{"formula": "SiO2(101) (α-cristobalite, 4.9 single silanols/nm²)", "case": "band of the antisymmetric C-H stretch of CH3 bonded to C (mixed with the C-H stretch of CH2 bonded to C and N; 13 modes per cell) at the reacting site after the step O-H* + Hf(NEt2)4 → O-Hf(NEt2)3* + HNEt2, cell covering 1.6 square nanometres", "xc": "r²SCAN+rVV10", "remark": "not checked against measurements; the product may have lower forms", "infrared intensity (per cell, field normal to the surface) [km/mol]": 81}
{"formula": "Si(100)-(2×1), with one H on each dimer atom", "case": "band of the antisymmetric deformation of CH3 bonded to Si (6 modes per cell) at the reacting site after the step Si-H* + SiMe3(NMe2) → Si-SiMe3* + HNMe2, 1.2 nm² cell", "xc": "GGA-PBEsol", "remark": "not checked against measurements; the product may have lower forms", "infrared intensity (per cell, field normal to the surface) [km/mol]": 7.5}
{"formula": "Ir(111) (clean)", "case": "band of the bend of CH bonded to two C and Pt (mixed with the C-C stretch of CH bonded to two C and Pt; the 2nd highest in wavenumber of 4 such; one mode per cell) at the reacting site after the step Pt(MeCp)Me3 → C9H15Pt* + H* (Pt(MeCp)Me3 dissociates at a C-H bond of the ring's methyl), cell covering 1.0 square nanometres", "xc": "rev-vdW-DF2", "remark": "not checked against measurements; the product may have lower forms", "infrared intensity (per cell, field normal to the surface) [km/mol]": 0.2}
{"formula": "β-Si3N4(0001) with 6.0 NH2/nm² and 6.0 NH/nm²", "case": "band of the N-H stretch of hydrogen-bonded NH bonded to two Si (one mode per cell) at the reacting site after the step N-H* + B2H6 → N-B2H5* + H2, cell covering 1.5 square nanometres", "xc": "r²SCAN+rVV10", "remark": "not checked against measurements; the product may have lower forms", "infrared intensity (per cell, field normal to the surface) [km/mol]": 19}
{"formula": "amorphous InGaZnO4 surface carrying 6.9 × 10¹⁴ OH/cm²", "case": "band of the Ga-O stretch of OH bonded to Ga and W (mixed with the antisymmetric W-F stretch of F bonded to W; Ga-F stretch of F bonded to Ga and W; one mode per cell) at the reacting site before the step O-H* + O-WF5* → (O)2WF4* + HF (earlier: WF6 binds at O-H and loses F as HF), cell covering 1.2 square nanometres", "xc": "r²SCAN+rVV10", "remark": "not checked against measurements; one small patch, and a learned potential made the glass", "infrared intensity (per cell, field normal to the surface) [km/mol]": 2.1}